compound & method & remark & rate per path of exchange with a surface atom (25 °C) [s⁻¹] & rate per path of exchange with a surface atom (100 °C) [s⁻¹] & rate per path of exchange with a surface atom (250 °C) [s⁻¹] & rate per path of exchange with a surface atom (400 °C) [s⁻¹] \\
\hline
lone Hf ad-atom on Cu(110) & transition-state theory on RPBE with r2SCAN+rVV10's prefactor & the same calculation in r2SCAN+rVV10 missed its lab check on barriers; the adatom is metastable, as it's lower once it enters or rearranges the surface; the adatom is partly embedded, or the surface buckles under it; the prefactor is assumed, and may be tenfold off; only a scale, as the barrier is under 3 kT & 9.8e+11 & 1.2e+12 & 1.5e+12 & 1.6e+12 \\
lone Y ad-atom on Au(111) & transition-state theory on r2SCAN+rVV10 & this method missed its lab check on barriers; the prefactor is assumed, and may be tenfold off & 3.9e+06 & 5.9e+07 & 1.3e+09 & 7.1e+09 \\
lone Zr ad-atom on Pd(100) & transition-state theory on r2SCAN+rVV10 with PBEsol's prefactor & this method missed its lab check on barriers; the slab's magnetism may be an artefact; the prefactor is assumed, and may be tenfold off & 1500 & 110000 & 1.5e+07 & 2.3e+08 \\
one Al adatom on Al(111) with substitutional Au at x = 0.25 in the first atomic layer & transition-state theory on PBEsol with r2SCAN+rVV10's prefactor & not checked against measurements; the added element's arrangement is assumed; the prefactor is assumed, and may be tenfold off & 150000 & 4.9e+06 & 2.6e+08 & 2.3e+09 \\
lone Al ad-atom on Rh(110) & transition-state theory on r2SCAN+rVV10 with PBEsol's prefactor & this method missed its lab check on barriers; the slab's magnetism may be an artefact; the prefactor is assumed, and may be tenfold off & 9400 & 480000 & 4.3e+07 & 5.2e+08 \\
Ag/Ag(110), single adatom & transition-state theory on RPBE with r2SCAN+rVV10's prefactor & the same calculation in r2SCAN+rVV10 missed its lab check on barriers; the prefactor is assumed, and may be tenfold off & 1e+08 & 7.2e+08 & 6.6e+09 & 2.3e+10 \\